{"compound": "Sr3TaTi2O9", "space_group": "P-3m1", "system": "neutral Sr-on-Ti antisite, 45-atom cell", "method": "DFT-HSE06", "DOS near E_F (about ±0.4 eV) [states/eV per atom]": 0.130}
{"compound": "ScCo3B2", "space_group": "P6/mmm, no. 191", "system": "Mg at the Sc position (Mg_Sc), substitution level 1/6", "method": "DFT-PBEsol", "DOS near E_F (about ±0.4 eV) [states/eV per atom]": 0.621}